{"compound": "ThCr2Si2-type As2BaPd2", "space_group": "I4/mmm", "system": "(100) facet, t_film = 6.8 Å", "method": "r2SCAN", "work function Φ [eV]": 3.75}
{"compound": "Ti3NbN4", "space_group": "I4/mmm", "system": "(100) surface, 8.6 Å film", "method": "optB88-vdW", "work function Φ [eV]": 3.19}
{"compound": "Fe2NiRu", "space_group": "P4/mmm", "system": "(110) facet, t_film = 6.3 Å", "method": "MACE-MPA-0 (machine-learned potential)", "surface formation energy [J/m²]": 2.03}
{"compound": "AlO4Ta", "space_group": "C2/m", "system": "(110) facet, t_film = 10.9 Å", "method": "LDA", "calculated minimum vertical band gap [eV]": 3.679}
{"compound": "AsGa2N", "space_group": "R3m", "system": "(11-20) facet, t_film = 7.2 Å", "method": "PBE", "CBM depth below vacuum [eV]": 4.25}
{"compound": "ordered Cd0.5Mg0.5S", "space_group": "P3m1", "system": "Ga-for-Cd substitution (Ga_Cd), sublattice concentration 1/9", "method": "r2SCAN", "remark": "doubtful: the moment doesn't fit the electron count, so bands are partly filled on this k-mesh", "net μ_spin per cell [μB]": 0.750, "largest local magnetic moment (spin contribution) [μB]": 0.166}
{"compound": "ordered Si0.5Ge0.25Sn0.25", "space_group": "P-6m2", "system": "neutral Si-site vacancy (V_Si) (next to 4 Si), 32-atom cell, μ_i = μ_i(pure element)", "method": "MACE-MPA-0 (machine-learned potential)", "ΔE_f [eV]": 2.73}
{"compound": "permingeatite (Cu3SbSe4)", "system": "Br-for-Se substitution (Br_Se), sublattice concentration 1/16", "method": "PET-MAD-S 1.6 (machine-learned potential)", "substitutional energy [eV]": -0.33}
{"compound": "CHfN2Ti2", "space_group": "P3m1", "method": "SCAN", "electronic DOS in a window of about ±0.4 eV centered on the Fermi energy [states/eV per atom]": 0.337}
{"compound": "Cd6SSe3Te2", "space_group": "P3m1", "system": "Ga-for-Cd substitution (Ga_Cd) (site 6 of 6), Ga doping level: 16.7%", "method": "PBEsol", "calculated E_LUMO − E_HOMO [eV]": 0.000}
{"compound": "ordered AlP0.6As0.4", "space_group": "Imm2", "system": "(100) facet, t_film = 7.9 Å", "method": "RPBE", "remark": "doubtful: it includes the strain energy of another functional's geometry", "surface formation energy [J/m²]": 0.70}
{"compound": "ordered Pb2SnSe2Te0.5S0.5", "space_group": "Amm2", "method": "MACE-MPA-0 (machine-learned potential)", "maximum zone-centre vibrational frequency of the computational cell [cm⁻¹]": 186.2, "formation energy referenced to the I4mm phases of Pb2SnSe2Te and Pb2SnSe2S [meV per atom]": 7.429}